[r²SCAN+rVV10] SbSe in Imm2: field gradient Vzz (Sb) = -24.7 ×10²¹ V/m², field gradient's asymmetry (Sb) = 0.36, quadrupole coupling size (Sb) = 324 MHz, highest NQR line (Sb) = 94.9 MHz, field gradient Vzz (Se) = -34.9 ×10²¹ V/m², field gradient's asymmetry (Se) = 0.16
[r²SCAN+rVV10] Ba3CeMgS6 in R-3c: field gradient Vzz (Mg) = -0.41 ×10²¹ V/m², field gradient's asymmetry (Mg) = 0.00, quadrupole coupling size (Mg) = 1.95 MHz, highest NQR line (Mg) = 0.586 MHz, field gradient Vzz (S) = -0.13 ×10²¹ V/m², field gradient's asymmetry (S) = 0.75
[DFT (r2SCAN)] Rh2NbTi in P4/mmm: field gradient Vzz (Ti) = 1.05 ×10²¹ V/m², field gradient's asymmetry (Ti) = 0.00, quadrupole coupling size (Ti) = 6.29 MHz, highest NQR line (Ti) = 1.35 MHz, field gradient Vzz (Nb) = -2.19 ×10²¹ V/m², field gradient's asymmetry (Nb) = 0.00
[DFT (r2SCAN)] GaZr2N in R3m: field gradient Vzz (Ga) = -16.0 ×10²¹ V/m², field gradient's asymmetry (Ga) = 0.00, quadrupole coupling size (Ga) = 66.2 MHz, highest NQR line (Ga) = 33.1 MHz, field gradient Vzz (N) = -0.12 ×10²¹ V/m², field gradient's asymmetry (N) = 0.00
[DFT (r2SCAN)] MgY3N in R-3c: field gradient Vzz (N) = 0.06 ×10²¹ V/m², field gradient's asymmetry (N) = 0.00, quadrupole coupling size (N) = 0.027 MHz, highest NQR line (N) = 0.020 MHz
[DFT (r2SCAN)] La5YN6 in C2/m: field gradient Vzz (Y) = 0.67 ×10²¹ V/m², field gradient's asymmetry (Y) = 0.73
[r²SCAN+U] Mo2MnBaO8 in R-3: field gradient Vzz (Ba) = -2.70 ×10²¹ V/m², field gradient's asymmetry (Ba) = 0.00, quadrupole coupling size (Ba) = 15.4 MHz, highest NQR line (Ba) = 7.70 MHz, field gradient Vzz (Mn) = -0.182 ×10²¹ V/m², field gradient's asymmetry (Mn) = 0.01
[r²SCAN+rVV10] PdCdCs2Cl6 in I4/mmm: field gradient Vzz (Cs) = 1.03 ×10²¹ V/m², field gradient's asymmetry (Cs) = 0.00, quadrupole coupling size (Cs) = 0.086 MHz, highest NQR line (Cs) = 0.018 MHz, field gradient Vzz (Cd) = -18.8 ×10²¹ V/m², field gradient's asymmetry (Cd) = 0.00
[DFT (r2SCAN)] AgTiO5P in C2/c: field gradient Vzz (Ag) = -7.38 ×10²¹ V/m², field gradient's asymmetry (Ag) = 0.99, field gradient Vzz (Ti) = -11.7 ×10²¹ V/m², field gradient's asymmetry (Ti) = 0.33, quadrupole coupling size (Ti) = 69.7 MHz, highest NQR line (Ti) = 14.8 MHz
[r²SCAN+U] Pu3PdK4O12 in Im-3m: field gradient Vzz (K) = 0.052 ×10²¹ V/m², field gradient's asymmetry (K) = 0.84, quadrupole coupling size (K) = 0.076 MHz, highest NQR line (K) = 0.042 MHz
[DFT (r2SCAN)] Rh3Ni3Ti2 in Pmmm: field gradient Vzz (Ti) = 0.58 ×10²¹ V/m², field gradient's asymmetry (Ti) = 0.66, quadrupole coupling size (Ti) = 3.45 MHz, highest NQR line (Ti) = 0.706 MHz
[DFT (r2SCAN)] La4MgNi2 in Cc: field gradient Vzz (Mg) = -0.68 ×10²¹ V/m², field gradient's asymmetry (Mg) = 0.97, quadrupole coupling size (Mg) = 3.26 MHz, highest NQR line (Mg) = 0.867 MHz
[r²SCAN+rVV10] Bi2SnSr in P4/mmm: field gradient Vzz (Sr) = -1.35 ×10²¹ V/m², field gradient's asymmetry (Sr) = 0.00, quadrupole coupling size (Sr) = 9.92 MHz, highest NQR line (Sr) = 1.65 MHz, field gradient Vzz (Sn) = 11.1 ×10²¹ V/m², field gradient's asymmetry (Sn) = 0.00
[DFT (r2SCAN)] RbBe2(BO3)F2 in R32: field gradient Vzz (Rb) = 4.93 ×10²¹ V/m², field gradient's asymmetry (Rb) = 0.00, quadrupole coupling size (Rb) = 15.9 MHz, highest NQR line (Rb) = 7.95 MHz, field gradient Vzz (Be) = -0.164 ×10²¹ V/m², field gradient's asymmetry (Be) = 0.00
[DFT (r2SCAN)] YCe2Li3Se6 in C2/m: field gradient Vzz (Y) = 0.50 ×10²¹ V/m², field gradient's asymmetry (Y) = 0.08
[DFT (r2SCAN)] In2AgBa4 in I4/mmm: field gradient Vzz (Ba) = -7.10 ×10²¹ V/m², field gradient's asymmetry (Ba) = 0.93, quadrupole coupling size (Ba) = 40.5 MHz, highest NQR line (Ba) = 23.0 MHz, field gradient Vzz (Ag) = 3.45 ×10²¹ V/m², field gradient's asymmetry (Ag) = 0.00
[DFT (r2SCAN)] Cu4Ga3 in R-3: field gradient Vzz (Ga) = -2.23 ×10²¹ V/m², field gradient's asymmetry (Ga) = 0.82, quadrupole coupling size (Ga) = 9.23 MHz, highest NQR line (Ga) = 5.11 MHz
[DFT (r2SCAN)] EuAs2O6 in P-31m: field gradient Vzz (Eu) = -16.4 ×10²¹ V/m², field gradient's asymmetry (Eu) = 0.00, quadrupole coupling size (Eu) = 359 MHz, highest NQR line (Eu) = 108 MHz, field gradient Vzz (As) = 1.05 ×10²¹ V/m², field gradient's asymmetry (As) = 0.00
[DFT (r2SCAN)] Ni3Cu3Te8 in R-3m: field gradient Vzz (Ni) = -2.06 ×10²¹ V/m², field gradient's asymmetry (Ni) = 0.27, quadrupole coupling size (Ni) = 8.05 MHz, highest NQR line (Ni) = 4.07 MHz
[r²SCAN+rVV10] Mg2CdSeS2 in Cmc21: field gradient Vzz (Se) = -7.50 ×10²¹ V/m², field gradient's asymmetry (Se) = 0.76, field gradient Vzz (S) = 3.53 ×10²¹ V/m², field gradient's asymmetry (S) = 0.07, quadrupole coupling size (S) = 5.93 MHz, highest NQR line (S) = 2.97 MHz
[DFT (r2SCAN)] ZrSc2Y in Amm2: field gradient Vzz (Y) = 2.96 ×10²¹ V/m², field gradient's asymmetry (Y) = 0.17, field gradient Vzz (Zr) = 4.64 ×10²¹ V/m², field gradient's asymmetry (Zr) = 0.95, quadrupole coupling size (Zr) = 19.8 MHz, highest NQR line (Zr) = 5.27 MHz
[DFT (r2SCAN)] Ti6C4Sb in Cmcm: field gradient Vzz (Sb) = 9.79 ×10²¹ V/m², field gradient's asymmetry (Sb) = 0.36, quadrupole coupling size (Sb) = 129 MHz, highest NQR line (Sb) = 37.6 MHz
[DFT (r2SCAN)] NbNi4P16 in C2/c: field gradient Vzz (Nb) = -2.31 ×10²¹ V/m², field gradient's asymmetry (Nb) = 0.71, quadrupole coupling size (Nb) = 17.9 MHz, highest NQR line (Nb) = 2.86 MHz
[DFT (r2SCAN)] CuAc2CeS5 in Cmc2_1: field gradient Vzz (Cu) = 3.68 ×10²¹ V/m², field gradient's asymmetry (Cu) = 0.05, quadrupole coupling size (Cu) = 19.6 MHz, highest NQR line (Cu) = 9.80 MHz